DFT results

Q: What does DFT-r2SCAN give for YCu3Al2 [Cmmm]?
A: The density is 5.89 g/cm³, the energy relative to competing phases is -11 meV/atom, the cohesive energy Ec is 4.28 eV/atom and the D(EF) is 0.38 per eV per atom.

Q: What does DFT-r2SCAN give for TiCu₂Hg [Fm-3m]?
A: The density is 10.67 g/cm³, the energy relative to competing phases is 72 meV/atom, the cohesive energy Ec is 3.26 eV/atom and the D(EF) is 0.47 per eV per atom.

Q: What does r2SCAN+rVV10 give for PbSiTe₃ [Cmc2₁]?
A: The density is 5.74 g/cm³, the energy relative to competing phases is 104 meV/atom and the cohesive energy Ec is 3.23 eV/atom.

Task: estimate the r2SCAN+rVV10 result for KZnPS₄ [I222].
Answer: density 2.53 g/cm³ and cohesive energy Ec 3.48 eV/atom

Q: What does DFT-r2SCAN give for BaNb₂O₆ [P4]?
A: The density is 5.47 g/cm³, the energy relative to competing phases is 21 meV/atom and the cohesive energy Ec is 6.65 eV/atom.
Measurements on BaNb2O6 (orthorhombic) find a density of 5.44 g/cm³ (298 K).

Task: estimate the r2SCAN+rVV10 result for defect chalcopyrite MgGa₂Se₄.
Answer: density 4.54 g/cm³, energy relative to competing phases -8 meV/atom and cohesive energy Ec 3.59 eV/atom

Q: What does r2SCAN+rVV10 give for Cs2CrSnCl6 [I4/mmm]?
A: The density is 3.71 g/cm³, the energy relative to competing phases is 52 meV/atom and the cohesive energy Ec is 3.45 eV/atom.

Task: estimate the r2SCAN+rVV10 result for Ba2Bi [R-3m] (no spin).
Answer: density 4.34 g/cm³, cohesive energy Ec 3.16 eV/atom and D(EF) 0.697 per eV per atom

Task: estimate the DFT-r2SCAN result for K2NaGaH6 [Fm-3m].
Answer: density 2.25 g/cm³, energy relative to competing phases 50 meV/atom and cohesive energy Ec 2.18 eV/atom

Q: What does r2SCAN+rVV10 give for HgMnS₂ [P-4m2]?
A: The density is 5.73 g/cm³, the energy relative to competing phases is 28 meV/atom and the cohesive energy Ec is 3.23 eV/atom.

Task: estimate the DFT-r2SCAN result for V₃BN [Cmcm].
Answer: density 6.02 g/cm³, cohesive energy Ec 6.00 eV/atom and D(EF) 0.482 per eV per atom

Task: estimate the DFT-r2SCAN result for AuBe5-type LuCu₅.
Answer: density 9.94 g/cm³, energy relative to competing phases -1 meV/atom, cohesive energy Ec 4.15 eV/atom and D(EF) 0.54 per eV per atom